First-principles data

When CaZrSe3 (Pnma) is calculated with LDA (remark: doubtful: it includes the strain energy of another functional's geometry), the energy of formation is -1.66 eV per atom.